First-principles data

## SiTi(010) slab [Cmmm, orthorhombic], 10.5-Å-thick slab
PW91 results
remark: doubtful: it includes the strain energy of another functional's geometry
surface energy σ: 1.12 J/m^2

## A-La2O3, P_O (4-fold site), x_P = 5.56%
PBE results
total spin moment per cell: 1 μB
largest on-site spin moment: 0.420 μB

## C2SiZr [P3m1, trigonal], Ga_Si (site 2 of 2), site fraction 1/8
r²SCAN results
ΔE_sub: 1.83 eV

## BaO4SrTi(100) slab [I4mm, tetragonal], 7.9-Å-thick slab
PBE results
electron affinity χ: 1.32 eV

## WCrO6 [P4cc]
LDA results
heat of formation: -2.16 eV per atom

## scheelite-type MoO4Sr(001) slab [I41/a, tetragonal], 9.1-Å-thick slab
LDA results
remark: doubtful: it includes the strain energy of another functional's geometry
surface energy σ: 0.70 J/m^2

## MnBi [P63/mmc]
PBEsol results
cell length a: 4.217 angstrom
c-axis lattice parameter: 5.631 angstrom
calculated density: 10.11 g/cm³
average distance from each atom to its closest neighbor: 2.812 angstrom
minimum interatomic distance: 2.812 angstrom
experimental value: a = 4.27, c = 6.15 Å (NiAs type), density = 8.8 g/cm³ (hexagonal)

## Mg3O5Zn2(100) slab [C2/m, monoclinic], 8.6-Å-thick slab
PBEsol results
average distance from each atom to its closest neighbor: 1.978 angstrom
extent of the slab's atomic coordinates along the surface normal: 7.593 angstrom
minimum interatomic distance: 1.891 angstrom